Simulation summary

* Si(100)-(2×1) fully terminated by H–Si–Si–OH dimers, all oriented the same way along the row, reaction O-H* + AlMe3 → O-AlMe2* + CH4 (first ligand exchange), periodic cell with a 1.18 nm² cross section: r2SCAN+rVV10 (remark: not checked against measurements) adsorption energy before reaction (negative if bound) -1.33 eV, reaction energy (from the separated reactants to the separated products) -2.44 eV, reaction energy (from the separated reactants to the separated products, at the best site found) -2.58 eV, reaction energy (from the separated reactants to the adsorbed products, before desorption) -2.60 eV, desorption energy of the gaseous product 0.16 eV
* α-cristobalite SiO2(101) with 4.9 single silanols per nm², reaction O-Ru(EtCp)* + O3 → O-Ru(EtCpO3)* (oxidant's insertion; following O-H* + Ru(EtCp)(dmpd) → O-Ru(EtCp)* + Hdmpd; the grafted Ru is bonded to one O and one OH of the surface; dmpd = 2,4-dimethylpentadienyl), 1.63 nm² cell: rev-vdW-DF2//r2SCAN+rVV10 (remark: not checked against measurements; its electronic state is in doubt; the surface has already gained unpaired spins) adsorption energy before reaction (negative if bound) -1.04 eV
* Si₀.₅Ge₀.₅(100)(2×1) with one Cl per dimer atom, etch step (*Ge)GeCl3 + Cl(g) → *Ge• + GeCl4(g) (Cl• breaking the last Ge-Ge back bond; once the site has reacted with 2 Cl2), starting site geometry: one Ge bound to Cl (2.17 Å), Cl (2.17 Å), Cl (2.18 Å) and Ge (2.57 Å), cell area: 1.22 nm²: HSE06-D3(BJ)//r2SCAN+rVV10 (remark: not checked against measurements; includes the strain of a crowded layer; one random arrangement of the alloy; without the halogen atom's spin-orbit coupling) adsorption energy before reaction (negative if bound) -0.30 eV, reaction energy (from the separated reactants to the separated products) -3.11 eV, reaction energy (from the separated reactants to the adsorbed products, before desorption) -3.55 eV